| Formula | Symmetry | System | Method | Remark | Result |
|---|---|---|---|---|---|
| stishovite (SiO2) | P42/mnm | N substituting for O, under +1% of biaxial strain in the (001) plane, 3.12% N | r2SCAN | - | net spin magnetic moment per cell 1 μ_B; maximum atom-resolved spin moment 0.590 μ_B |
| sodium chromite (NaCrO₂) | No. 12 | Sr atom occupying a Na lattice site (Sr_{Na}), 1 out of 8 | PBE | doubtful: the moment doesn't fit the electron count, so bands are partly filled on this k-mesh | net spin magnetic moment per cell 0.869 μ_B; maximum atom-resolved spin moment 2.837 μ_B |
| MgZn₂Te₃ | No. 156 | Sb atom occupying a Mg lattice site (Sb_{Mg}), 1 out of 4 | PBEsol | doubtful: the moment doesn't fit the electron count, so bands are partly filled on this k-mesh | net spin magnetic moment per cell 0.663 μ_B; maximum atom-resolved spin moment 0.164 μ_B |
| Ga₃Al₃As₅Sb | No. 156 | neutral interstitial Al (Alᵢ), 36-atom supercell | PBE+D3(BJ) | doubtful | net spin magnetic moment per cell 0.372 μ_B; maximum atom-resolved spin moment 0.017 μ_B |
| Mg3ZnO4 | Pmm2 | Li substituting for Zn, under +0.75% of biaxial strain in the (010) plane ({0001} on the underlying hexagonal axes), 1 in 4 | PBEsol | doubtful | net spin magnetic moment per cell 0.450 μ_B; maximum atom-resolved spin moment 0.073 μ_B |
| spinel cadmium chromium sulfide | No. 227 | Pt atom occupying a Cr lattice site (Pt_{Cr}), 25% Pt doping | r2SCAN | doubtful: the moment doesn't fit the electron count, so bands are partly filled on this k-mesh | net spin magnetic moment per cell 8.294 μ_B; maximum atom-resolved spin moment 3.017 μ_B |
| Ba₃HfTi₂O₉ | No. 25 | K atom occupying a Ba lattice site (K_{Ba}) (site 1 of 2), 1 out of 6 | PBE | doubtful: the moment doesn't fit the electron count, so bands are partly filled on this k-mesh | net spin magnetic moment per cell 0.627 μ_B; maximum atom-resolved spin moment 0.093 μ_B |
| zinc-blende CdTe | F-43m | neutral Cd-on-Te antisite, 32-atom cell | rSCAN | doubtful | net spin magnetic moment per cell 2 μ_B |
| SnSi5C6 | P3m1 | neutral Si vacancy (site 3 of 5), 36-atom cell | LDA | doubtful: the moment doesn't fit the electron count, so bands are partly filled on this k-mesh | net spin magnetic moment per cell 1.2 μ_B; maximum atom-resolved spin moment 0.471 μ_B |
| alpha-germanium nitride | - | Al atom occupying a Ge lattice site (Al_{Ge}) (site 2 of 2), 1 out of 12 | LDA | doubtful: the moment doesn't fit the electron count, so bands are partly filled on this k-mesh | net spin magnetic moment per cell 0.502 μ_B; maximum atom-resolved spin moment 0.129 μ_B |
| Al₃AsSb₂ | No. 156 | neutral Sb vacancy defect (Vac_{Sb}) (site 4 of 4), 36-atom supercell | PBE | doubtful: the moment doesn't fit the electron count, so bands are partly filled on this k-mesh | net spin magnetic moment per cell 0.880 μ_B; maximum atom-resolved spin moment 0.215 μ_B |
| barium hexafluorogermanate (BaGeF₆) | No. 166 | Al atom occupying a Ge lattice site (Al_{Ge}), +1.6% (0001) epitaxial strain, dopant fraction 1/4 | r2SCAN+D3(BJ) | - | net spin magnetic moment per cell 1 μ_B; maximum atom-resolved spin moment 0.144 μ_B |
| germania (GeO₂) | No. 65 | B atom occupying a Ge lattice site (B_{Ge}) (site 2 of 2), 25% B-doped, under +0.75% (110) epitaxial strain | PBEsol | doubtful: the moment doesn't fit the electron count, so bands are partly filled on this k-mesh | net spin magnetic moment per cell 0.873 μ_B; maximum atom-resolved spin moment 0.216 μ_B |
| WMo₃S₆Se₂ | No. 25 | Br atom occupying a Se lattice site (Br_{Se}), 1 out of 4 | PBE+D3(BJ) | doubtful | net spin magnetic moment per cell 0.092 μ_B; maximum atom-resolved spin moment 0.025 μ_B |
| GaAlO3 | P21 | N substituting for O (next to 1 Al and 2 Ga), 16.7% N | PBEsol | - | net spin magnetic moment per cell 1 μ_B; maximum atom-resolved spin moment 0.538 μ_B |
| spinel cadmium indate | No. 227 | neutral Cd vacancy defect (Vac_{Cd}), 28-atom supercell | RPBE | - | net spin magnetic moment per cell 1.998 μ_B; maximum atom-resolved spin moment 0.286 μ_B |
| KLiTa2O6 | R3 | neutral Ta vacancy (site 1 of 2), 30-atom cell | r2SCAN | - | net spin magnetic moment per cell 5 μ_B; maximum atom-resolved spin moment 1.016 μ_B |
| Ga2Al2SnO8 | C2/m | P substituting for O (next to 2 Al and 1 Sn), 12.5% P | PBEsol | doubtful | net spin magnetic moment per cell 0.249 μ_B; maximum atom-resolved spin moment 0.079 μ_B |
| BST50 (BaSrTi₂O₆) | No. 160 | F atom occupying an O lattice site (F_{O}) (6-fold site), 8.33% F doping | PBE | doubtful | net spin magnetic moment per cell 0.105 μ_B; maximum atom-resolved spin moment 0.035 μ_B |
| zinc silicon nitride (ZnSiN₂) | No. 160 | neutral N vacancy defect (Vac_{N}) (next to 1 Si), 28-atom supercell | PBEsol+D3 | - | net spin magnetic moment per cell 1 μ_B; maximum atom-resolved spin moment 0.141 μ_B |
| In₃AlNP₃ | No. 38 | neutral In vacancy defect (Vac_{In}) (next to 1 N), 32-atom supercell | r2SCAN+rVV10 | - | net spin magnetic moment per cell 1.033 μ_B; maximum atom-resolved spin moment 0.481 μ_B |
| Sr2NiMoO6 | I4/m | Fe substituting for Ni, 1 in 4 | PBEsol | doubtful | net spin magnetic moment per cell 10 μ_B; maximum atom-resolved spin moment 3.565 μ_B |
| Cd₃HgTe₄ | No. 156 | Bi atom occupying a Hg lattice site (Bi_{Hg}) (site 1 of 2), 16.7% Bi doping | PBEsol+D3(BJ) | doubtful | net spin magnetic moment per cell 0.080 μ_B; maximum atom-resolved spin moment 0.009 μ_B |
| sulvanite-type copper tantalum sulfide | No. 215 | Co atom occupying a Cu lattice site (Co_{Cu}), 1 out of 12 | PBEsol | - | net spin magnetic moment per cell 2 μ_B; maximum atom-resolved spin moment 1.511 μ_B |
| cubic STO | No. 221 | In atom occupying a Ti lattice site (In_{Ti}), 25% In doping | PBE | doubtful | net spin magnetic moment per cell 0.009 μ_B; maximum atom-resolved spin moment 0.001 μ_B |
| Al₃GaO₆ | No. 146 | Cd atom occupying a Ga lattice site (Cd_{Ga}), 1 out of 4 | PBEsol | - | net spin magnetic moment per cell 1 μ_B; maximum atom-resolved spin moment 0.107 μ_B |
| Ge₃Si₃N₈ | No. 44 | Al atom occupying a Si lattice site (Al_{Si}) (6-fold site), 1 out of 6 | LDA | - | net spin magnetic moment per cell 0.903 μ_B; maximum atom-resolved spin moment 0.097 μ_B |
| Ga5AlPAs5 | Pm | neutral As vacancy (site 5 of 5), 24-atom cell | r2SCAN | doubtful | net spin magnetic moment per cell 0.333 μ_B; maximum atom-resolved spin moment 0.045 μ_B |
| aluminum nitride (AlN) | - | neutral Al vacancy defect (Vac_{Al}) in a sheet, 32-atom supercell | LDA | - | net spin magnetic moment per cell 3 μ_B; maximum atom-resolved spin moment 0.309 μ_B |
| BeZnO₂ | No. 156 | Li atom occupying a Zn lattice site (Li_{Zn}), 1 out of 9 | PBEsol | doubtful | net spin magnetic moment per cell 0.000 μ_B; maximum atom-resolved spin moment 0.000 μ_B |
| Mg₂Zn₃O₅ | No. 8 | Au atom occupying a Mg lattice site (Au_{Mg}) (site 2 of 2), 25% Au doping | WC | doubtful | net spin magnetic moment per cell 0.305 μ_B; maximum atom-resolved spin moment 0.105 μ_B |
| low-temperature lithium arsenate | - | Cl atom occupying an O lattice site (Cl_{O}) (site 3 of 3), 1 out of 16 | r2SCAN+rVV10 | - | net spin magnetic moment per cell 1 μ_B; maximum atom-resolved spin moment 0.146 μ_B |